First-principles data

Compound; Symmetry; System; Functional; Remark; Result
Ca2MnNi3As4; C222; Bi substituting for As (site 1 of 3), 1 in 12; PBEsol+DMFT; -; "largest long-lived d-shell local moment in the paramagnetic state 3.228 μ_B; largest equal-time local magnetic moment of any d shell 3.441 μ_B"
Sr2TaNb4O9; No. 123; Se replacing O (next to 2 Ta), substituted fraction x = 1/18; hybrid DFT (HSE06); doubtful: it includes the strain energy of another functional's geometry; ΔE_sub 4.11 eV
MgB2F8; C2/m; sheet, 2 layers; HSE06+D3; -; E_vac − E_CBM 1.96 eV
Ti4SnC2Se; No. 187; -; vdW-DF3-opt2; -; density of states within about 0.2 eV of the Fermi energy 0.458 states/eV per atom